CoC2O4·4H2O (P-1) by r²SCAN+U+rVV10 => mean Co Bader volume 9.4 Å³, mean H Bader volume 1.8 Å³, mean C Bader volume 4.5 Å³, mean O Bader volume 16.6 Å³